| Formula | Symmetry | Theory | Volume after relaxation with a machine learning potential [Å^3/atom] | Formation energy ΔE<sub>f</sub> with structures relaxed and evaluated by a machine-learned interatomic potential [eV/atom] | Energy relative to competing phases from a machine-learning potential at its own optimized geometries [meV/atom] |
|---|---|---|---|---|---|
| LaMg<sub>2</sub>RuO<sub>6</sub> | C2/m, monoclinic | the learned potential PET-MAD, at its own relaxed structure and not DFT's | 13.21 | -2.383 | 141 |